Crystal; Theory; Shortest Cu-O distance (centre to ligand) [Å]; Longest Cu-O distance (centre to ligand) [Å]; Intrinsic atomic orbital charge on the central Cu [e]; Bader charge on the central Cu [e]; Distance between the two central atoms [Å]
gaseous [Cu(OtBu)]2; PBE0-D3(BJ); 1.805; 1.902; 0.59; 0.59; 2.324